First-principles data

| Formula | Symmetry | Case | Functional | Electron affinity χ [eV] |
|---|---|---|---|---|
| Al3Sb2P | Cmc2_1 | (100)-oriented surface, 12.5 Å slab | HSE06 | 3.74 |
| Hf2SSe2Te | Pm | two-dimensional structure, 1-layer-thick film | rev-vdW-DF2 | 5.03 |